First-principles data

r²SCAN ΔSCF on r²SCAN+rVV10 geometries gives a surface Hf atom (bonded to 6 O, and to S of the adsorbate; 2.0 Å below the adsorbate-free surface's top heavy atom) beside intact adsorbed EtSH on hydroxyl-terminated monoclinic HfO2 (-111) (terminal OH: 2.3 nm⁻², bridging OH: 2.3 nm⁻², H2O: 2.3 nm⁻²) (coverage 0.76 per nm²) (remark: its lab check passed, but had no case like this; its calibration, in a metal, may not carry over; less sure for a transition metal in a compound) an EB(Hf 4f7/2) (adsorbate-free surface E_vac = 0, calibrated to one experimental line) of 21.04 eV.